Simulation summary

1. In2AlAs2Sb (P3m1), at 6 GPa: PBE min. optical phonon freq. at Γ (imag. as negative) 14.24 cm-1